Calculated properties

- (221) twin grain boundary in monoclinic HfO2: DFT-r2SCAN (remark: from thin grains and few k-points, so it can be tenths of an eV off; the two grains' band edges are offset, which narrows the gap) energy of the highest occupied state relative to the bulk valence-band top -0.02 eV, lowest unoccupied state relative to the bulk CB minimum -0.06 eV
- Σ3 (55-1)/(117)[1-10] asymmetric tilt boundary in a diamond-cubic C bicrystal: DFT-r2SCAN (remark: from thin grains and few k-points, so it can be tenths of an eV off; the two grains' band edges are offset, which narrows the gap; the boundary was relaxed in a higher electronic state) energy of the highest occupied state relative to the bulk valence-band top -0.06 eV, lowest unoccupied state relative to the bulk CB minimum -2.36 eV